Calculated properties

Calculations on zinc blende Al0.75Sc0.25N doped with Si on 6.25% of cation sites, charge-compensated by cation vacancies on 2.08% of cation sites (stress-free, one quasi-random Al32Sc12Si3N48 cell) with r2SCAN+rVV10 yield a N effective coordination number of 3.7 and a mean interatomic distance from N to its bonded neighbors of 1.913 Å.
Calculations on wurtzite-type GaN with magnesium substituted on 16.7% and niobium on 8.33% of the cation sites (stress-free, one quasi-random Ga36Mg8Nb4N48 cell) with r2SCAN+rVV10 yield a N effective coordination number of 3.9 and a mean interatomic distance from N to its bonded neighbors of 1.964 Å.
Calculations on wurtzite Al0.67Sc0.33N with Be on 6.25% of the cation sites and compensating vacancies on 2.08% of the N sites (stress-free, one quasi-random Al29Sc16Be3N47 cell) with r2SCAN+rVV10 yield a N effective coordination number of 3.7 and a mean interatomic distance from N to its bonded neighbors of 1.924 Å.
Calculations on wurtzite-type GaN with calcium substituted on 16.7% and titanium on 16.7% of the cation sites ((0001) film at 0% biaxial strain, one quasi-random Ga32Ca8Ti8N48 cell) with r2SCAN+rVV10 yield a N effective coordination number of 3.5 and a mean interatomic distance from N to its bonded neighbors of 1.962 Å.